B_1 on Zn(0001)
functional: r²SCAN+rVV10
remark: the adatom is metastable, as it's lower once it enters or rearranges the surface; the adatom is partly embedded, or the surface buckles under it
minimum adatom–Zn distance in the ground-state adsorption geometry: 1.94 Å
h_ad at the global-minimum site (zero at the clean surface's outermost atom): 1.00 Å
net atomic charge from Bader analysis at the most stable site: -0.72 e
Hirshfeld spin moment (absolute value) of the adsorbed atom at its global-minimum adsorption site: 0.00 μB

a single Co adatom on one layer of pseudomorphic Zn on Cu(100)
functional: r²SCAN+rVV10
remark: the added element's arrangement is assumed
shortest distance to an Zn atom at the transition state of the lowest-barrier hop: 2.34 Å
height h at the TS of the most favorable hop, above the top atom of the clean surface: 1.85 Å
q_Bader at the saddle point of the easiest hop: 0.05 e
size of the adatom's Hirshfeld spin moment at the activated state of the easiest hop: 2.05 μB